Simulation summary

| Formula | System | Functional | Remark | Estimated residual outward kinetic energy of GeH after escape, for a recoil energy of 7.901 eV [eV] | Estimated residual outward kinetic energy of GeH after escape, for a recoil energy of 8.182 eV [eV] |
|---|---|---|---|---|---|
| Ge(100)-(2×1) in the aligned arrangement of SH and H, one of each per dimer, the SH all on the same side of the row | recoil ejection of GeH from the surface, GeH recoiling as a unit along the outward normal, bound to the surface by 3 Ge–Ge bonds, its Ge initially 2.34 Å below the uppermost atom, 1.28 nm² supercell at 0 K | r2SCAN molecular dynamics | not checked against measurements | 0.44 | 1.00 |